W substituting for Sc at the Σ11 (113)[1-10] symmetric tilt grain boundary in L12 Al3Sc (one solute atom per 1.11 nm²) was studied in RPBE (remark: not checked against measurements), where its Rice-Wang change in the work of separation per solute atom (negative if embrittling) (solute at its most stable site on either fracture surface) equals 0.17 eV.
Within RPBE, substitutional Mg on the Ni sublattice at the Σ5 (310)/[001] STGB in fluorite NiSi<sub>2</sub> (one solute atom per 0.92 nm²) (remark: not checked against measurements; may depend strongly on the coverage; the fracture surfaces are metastable; the cut leaves faces that lie above the crystal's plain ones) is found to have a Rice-Wang change in the work of separation per solute atom (negative if embrittling) (solute left where the cleavage finds it) of -0.63 eV.
Within DFT-r2SCAN, Ar segregant at the coincidence interface between Cu(111) and β-Si<sub>3</sub>N<sub>4</sub>(0001) (one solute atom per 0.50 nm², matched at 9:1 surface cells, rotated by 0°, Si3N4 strained by -0.3% and -0.3%) (remark: this method missed its lab check; an idealized interface, with no sites tried inside the Si3N4; the conductor would break within itself first; the fracture surfaces are metastable; includes a transfer of charge that parted faces wouldn't have) is found to have a Rice-Wang change in the work of separation per solute atom (negative if embrittling) (solute on the Si3N4 fracture surface) of -3.79 eV and a change in the work of separation per area (solute on the Si3N4 fracture surface) of -1.22 J/m².
Within rev-vdW-DF2, F at the coincidence interface between Mo(110) and bilayer graphene (one solute atom per 1.12 nm², matched at 16:22 surface cells, rotated by 6.2°, graphene strained by -0.1% and -2.6%) (remark: the same calculation in r2SCAN missed its lab check; an idealized interface, with no sites tried inside the graphene) is found to have a Rice-Wang change in the work of separation per solute atom (negative if embrittling) (solute on the graphene fracture surface) of 1.50 eV.